When a nearest-neighbor Sc_Si–Mg_Si pair in 4H-SiC (P6₃mc) (4H polytype, charge -1, Cs symmetry, local vibrational mode: the 2nd highest of 3, mostly of atoms other than the defect's Mg, in a phonon gap) is calculated with r²SCAN (remark: its lab check passed, but had no case like this; the ground state's spin is unsure), the harmonic wavenumber is 686 cm-1 and the harmonic wavenumber (²⁶Mg in place of ²⁴Mg at the defect's Mg) is 685 cm-1.